{"compound": "Pb₂Y", "space_group": "Cmcm", "system": "-1.5% biaxial strain in the (100) plane", "method": "DFT (PBEsol)", "lowest optical phonon frequency at Γ (imaginary shown as negative) [cm⁻¹]": 37.82}
{"compound": "Y₂C₃N₆", "space_group": "C2/m", "system": "-1.2% biaxial strain in the (001) plane", "method": "r2SCAN meta-GGA", "lowest optical phonon frequency at Γ (imaginary shown as negative) [cm⁻¹]": 113.6, "orientationally averaged electronic relative permittivity ε_r,∞": 4.264, "zero-frequency electronic refractive index (directional average)": 2.065}
{"compound": "Bi₃Y₃La₃Te₂Se", "space_group": "Cm", "system": "at 4 GPa", "method": "r2SCAN meta-GGA", "lowest optical phonon frequency at Γ (imaginary shown as negative) [cm⁻¹]": 51.18}
{"compound": "Nb₅VN₃", "space_group": "Cm", "method": "PET-OMat-S (machine-learned potential)", "lowest optical phonon frequency at Γ (imaginary shown as negative) [cm⁻¹]": 133.9}
{"compound": "Al₄GaSb₅", "space_group": "Cm", "method": "HSE06 hybrid DFT", "lowest optical phonon frequency at Γ (imaginary shown as negative) [cm⁻¹]": 58.85}
{"compound": "AlGaIn₂As₄", "space_group": "P3m1", "method": "DFT (PBEsol)", "lowest optical phonon frequency at Γ (imaginary shown as negative) [cm⁻¹]": 36.15}
{"compound": "AlY₃N", "space_group": "Pm3̄m", "method": "BLYP", "lowest optical phonon frequency at Γ (imaginary shown as negative) [cm⁻¹]": 129.9}
{"compound": "tetra-auricupride (CuAu)", "system": "-1% uniaxial strain along [100]", "method": "DFT (PBEsol)", "lowest optical phonon frequency at Γ (imaginary shown as negative) [cm⁻¹]": 139.4}
{"compound": "double perovskite TaLa₂NaO₆", "method": "HSE06 hybrid DFT", "lowest optical phonon frequency at Γ (imaginary shown as negative) [cm⁻¹]": 60.64}
{"compound": "LiCNS", "space_group": "R3m", "method": "PET-OMAD-S (machine-learned potential)", "lowest optical phonon frequency at Γ (imaginary shown as negative) [cm⁻¹]": 103.4}
{"compound": "ZnMgCd₄Se₅Te", "space_group": "Cm", "method": "HSE06 hybrid DFT", "lowest optical phonon frequency at Γ (imaginary shown as negative) [cm⁻¹]": 37.03}
{"compound": "GaAlTe₃", "space_group": "Cc", "system": "+2% biaxial strain in the (100) plane", "method": "HSE12s", "lowest optical phonon frequency at Γ (imaginary shown as negative) [cm⁻¹]": 36.96}
{"compound": "LiO", "space_group": "P6̄m2", "system": "+3% shear strain between [0001] and [11-20]", "method": "DFT (PBEsol)", "lowest optical phonon frequency at Γ (imaginary shown as negative) [cm⁻¹]": 220.0}
{"compound": "RbNaAuAs", "space_group": "Ama2", "method": "r²SCAN+D4", "lowest optical phonon frequency at Γ (imaginary shown as negative) [cm⁻¹]": 43.55, "orientationally averaged electronic relative permittivity ε_r,∞": 7.442, "zero-frequency electronic refractive index (directional average)": 2.728}
{"compound": "IrPt4", "space_group": "I4/m", "system": "-2% uniaxial strain along [110]", "method": "DFT (PBEsol)", "lowest optical phonon frequency at Γ (imaginary shown as negative) [cm⁻¹]": 105.0}
{"compound": "tetragonal BaO2", "space_group": "I4/mmm", "system": "-1.5% uniaxial strain along [110]", "method": "r2SCAN meta-GGA", "lowest optical phonon frequency at Γ (imaginary shown as negative) [cm⁻¹]": 160.6}
{"compound": "chalcopyrite CuGaTe2", "space_group": "I-42d", "system": "-0.75% uniaxial strain along [001]", "method": "r2SCAN meta-GGA", "lowest optical phonon frequency at Γ (imaginary shown as negative) [cm⁻¹]": 59.43}
{"compound": "SnNiBaGe₂", "space_group": "I4mm", "method": "DFT (PBEsol)", "lowest optical phonon frequency at Γ (imaginary shown as negative) [cm⁻¹]": 88.91, "phonon-limited in-plane resistivity ρ_ab at room temperature [μΩ cm]": 14.78, "phonon resistivity ρ_ph parallel to c at room temperature [μΩ cm]": 25.89, "EPC constant λ": 0.336, "electron mean free path λ (300 K) [nm]": 9.680}
{"compound": "As₂OSeS", "space_group": "P1", "system": "-1.6% biaxial strain in the (010) plane", "method": "r²SCAN+D3(BJ)", "lowest optical phonon frequency at Γ (imaginary shown as negative) [cm⁻¹]": 49.78}
{"compound": "GaIn₃N₂As₂", "space_group": "Amm2", "method": "HSE06 hybrid DFT", "lowest optical phonon frequency at Γ (imaginary shown as negative) [cm⁻¹]": 51.06}
{"compound": "MgHgO2", "space_group": "R-3m", "system": "+2% uniaxial strain along [1-100]", "method": "DFT (PBEsol)", "lowest optical phonon frequency at Γ (imaginary shown as negative) [cm⁻¹]": 128.2}
{"compound": "MoV₆", "space_group": "R3̄", "method": "MACE-MPA-0 (machine-learned potential)", "lowest optical phonon frequency at Γ (imaginary shown as negative) [cm⁻¹]": 157.6}
{"compound": "VCu₂S₄", "space_group": "P4̄2m", "method": "HSE06+D3(BJ)", "lowest optical phonon frequency at Γ (imaginary shown as negative) [cm⁻¹]": 71.83}
{"compound": "Mg₃Ir₂Fe", "space_group": "P4/mmm", "method": "HSE06 hybrid DFT", "remark": "not the ground state", "lowest optical phonon frequency at Γ (imaginary shown as negative) [cm⁻¹]": 83.66}
{"compound": "GeSi₃", "space_group": "I4̄2d", "system": "+3% uniaxial strain along [100], other dimensions held", "method": "GFN1-xTB (tight binding)", "lowest optical phonon frequency at Γ (imaginary shown as negative) [cm⁻¹]": 99.03}
{"compound": "L12 Pd3Sn", "space_group": "Pm-3m", "system": "+1.2% biaxial strain in the (001) plane", "method": "vdW-DF2", "lowest optical phonon frequency at Γ (imaginary shown as negative) [cm⁻¹]": 70.22}
{"compound": "NbAlO₄", "space_group": "I4₁md", "method": "AM05", "lowest optical phonon frequency at Γ (imaginary shown as negative) [cm⁻¹]": 40.32}
{"compound": "CuNa₄KO₂Se", "space_group": "P4/mmm", "method": "MACE-MPA-0 (machine-learned potential)", "lowest optical phonon frequency at Γ (imaginary shown as negative) [cm⁻¹]": 62.43}
{"compound": "Mo4SiC2P", "space_group": "P-6m2", "method": "DFT (PBEsol)", "lowest optical phonon frequency at Γ (imaginary shown as negative) [cm⁻¹]": 83.48}
{"compound": "Hg₂Cd₂MgSe₅", "space_group": "R3m", "method": "PET-OMat-S (machine-learned potential)", "lowest optical phonon frequency at Γ (imaginary shown as negative) [cm⁻¹]": 18.55}
{"compound": "AgZnGe", "space_group": "F-43m", "method": "SevenNet-l3i5 (machine-learned potential)", "lowest optical phonon frequency at Γ (imaginary shown as negative) [cm⁻¹]": 94.92}
{"compound": "ThCdNa₂Te₄", "space_group": "P2/m", "method": "r2SCAN meta-GGA", "lowest optical phonon frequency at Γ (imaginary shown as negative) [cm⁻¹]": 27.42, "orientationally averaged electronic relative permittivity ε_r,∞": 7.216, "zero-frequency electronic refractive index (directional average)": 2.686}